We ran r2SCAN on an O vacancy with added H near the interface of monoclinic HfO2(001) on amorphous SiO2 (2.0 Å into the amorphous SiO2 from interface 1) (remark: one site in one model; a metastable level in HSE06; includes a wider rearrangement of the stack; the same calculation in HSE06 missed its lab check) and found that its thermodynamic transition level ε(0/-1) referenced to the valence band maximum of monoclinic HfO2 is 2.99 eV.